r2SCAN+rVV10 run on Cs₂SiCl₆ [Fm3̄m] finished: ΔH_f = -1.9 eV per atom
r²SCAN run on LaIrSn₂ [Cmcm] finished: average volume of lanthanum atoms by Bader partitioning = 23.9 Å3, average volume of iridium atoms by Bader partitioning = 26.1 Å3, average volume of tin atoms by Bader partitioning = 25.2 Å3
r2SCAN+rVV10 run on U₃Bi₄ [I4̄3d] finished: U 6d projected DOS at the Fermi level (states/eV per U atom) = 0.35, U 5f projected DOS at the Fermi level (states/eV per U atom) = 0.96, Bi 6s projected DOS at the Fermi level (states/eV per Bi atom) = 0.015, Bi 6p projected DOS at the Fermi level (states/eV per Bi atom) = 0.33
r2SCAN+rVV10 run on tantalum tetratelluride [P4/mcc] finished: average volume of tantalum atoms by Bader partitioning = 15.0 Å3, average volume of tellurium atoms by Bader partitioning = 33.0 Å3
r2SCAN+rVV10 run on KAg₅Cl₈ [P1̄] finished: net magnetization = 0.0 μ_B/atom
r²SCAN run on YbCuSb [P6₃/mmc] finished: G-modulus = 38.0 GPa, Young's modulus = 94.8 GPa, Poisson's ratio ν = 0.25, calculated density = 8.89 g cm⁻³, bulk modulus = 56.8 GPa, elastic anisotropy index Aᵁ = 0.50
r2SCAN shifted to the HSE06 gap run on PdGaF₅ [Immm] finished: a-axis refractive index at 589 nm = 1.67, real part of the refractive index for E ∥ b at 589 nm = 1.53, refractive index for 589 nm light polarised parallel to the c-axis = 1.58
r2SCAN+rVV10 run on C10H32CuN2O14P4 [P-1] finished: mean Bader charge on nitrogen atoms = -1.15 e, mean Bader charge on hydrogen atoms = 0.26 e, mean Bader charge on copper atoms = 1.33 e, mean Bader charge on carbon atoms = -0.16 e, mean Bader charge on phosphorus atoms = 3.64 e, mean Bader charge on oxygen atoms = -1.46 e